Simulation summary

| Compound | Case | Functional | Remark | C_Q (e²qQ/h) of ⁷¹Ga [MHz] | EFG asymmetry parameter η |
|---|---|---|---|---|---|
| a-InGaZnO4 model prepared by cooling at 3 K/ps | Ga atom (with a share of the trapped electrons; neighbours O at 1.88, 1.90, 1.98 and 2.01 Å; nearest metal In at 2.62 Å; 4.37 Å from the defect) at interstitial H (charge -1; as a hydroxyl; nearest metals Ga at 2.2 Å, In at 2.5 Å, Zn at 2.6 Å, Ga at 2.7 Å and Ga at 2.8 Å) | HSE06 on r2SCAN geometries | such values missed their lab check; a learned potential made the glass; it may ionize in a larger cell; metals trap two of the electrons, and in HSE06 such forms are almost never as stable as charge +1; includes a lasting rearrangement of the glass; the sign means little, as η is near 1 | 7.9 | 0.94 |